DFT results

With LAK on r2SCAN geometries, we obtain for an O atom (bonded to 1 In, 1 Ga and 1 Zn; 2.93 Å from the defect) at an O vacancy (charge 0; the missing O was bonded to 3 In and 1 Zn; nearest metals In at 1.3 Å, In at 2.1 Å, Zn at 2.2 Å, In at 2.9 Å and Ga at 3.0 Å) in InGaZnO4 in the amorphous state (remark: such values missed their lab check; a learned potential made the glass) a ¹⁷O quadrupolar coupling constant C_Q of 4.55 MHz. With HSE06 on r2SCAN geometries, we obtain for an O atom (bonded to 1 Ga and 3 Zn; 2.92 Å from the defect) at interstitial H (charge +1; as a hydroxyl; nearest metals Zn at 2.5 Å, Zn at 2.7 Å, In at 2.7 Å, Zn at 2.7 Å and Ga at 2.8 Å) in amorphous In-Ga-Zn-O (In:Ga:Zn = 1:3:6) (remark: such values missed their lab check; a learned potential made the glass; includes a lasting rearrangement of the glass) a ¹⁷O quadrupolar coupling constant C_Q of -2.61 MHz. Calculations on an O atom (bonded to 3 In and 1 Zn; 3.91 Å from the defect) at interstitial H (charge -1; as a hydroxyl; nearest metals In at 2.6 Å, In at 2.7 Å, In at 2.8 Å, In at 2.8 Å and Zn at 3.1 Å) in amorphous In-Ga-Zn oxide (In:Ga:Zn = 4:2:3) with LAK on r2SCAN geometries (remark: such values missed their lab check; a learned potential made the glass; it may ionize in a larger cell; metals trap two of the electrons, and in HSE06 such forms are almost never as stable as charge +1; includes a lasting rearrangement of the glass; the sign means little, as η is near 1) yield a ¹⁷O quadrupolar coupling constant C_Q of 2.24 MHz. Calculations on an O atom (bonded to 3 In; 3.82 Å from the defect) at interstitial H (charge -1; as a hydroxyl; nearest metals In at 2.6 Å, In at 2.7 Å, In at 3.0 Å, In at 3.1 Å and In at 3.2 Å) in In2O3 in the amorphous state with r2SCAN (remark: such values missed their lab check; a learned potential made the glass; it may ionize in a larger cell; metals trap two of the electrons, and in HSE06 such forms are almost never as stable as charge +1; includes a lasting rearrangement of the glass) yield a ¹⁷O quadrupolar coupling constant C_Q of 4.91 MHz and an EFG tensor asymmetry of 0.16. Calculations on an O atom (bonded to 3 In and 1 Ga; 3.04 Å from the defect) at an O vacancy (charge 0; the missing O was bonded to 4 In; nearest metals In at 1.7 Å, In at 2.3 Å, In at 2.6 Å, In at 2.7 Å and Ga at 3.4 Å) in amorphous In-Ga-Zn oxide (In:Ga:Zn = 10:1:1) with r2SCAN (remark: such values missed their lab check; a learned potential made the glass; it may ionize in a larger cell) yield a ¹⁷O quadrupolar coupling constant C_Q of -2.89 MHz and an EFG tensor asymmetry of 0.81.